Calculated properties

Cs10Si4Te2Se in Cm / r²SCAN+rVV10 / magnetization M: 0.00 μ_B/atom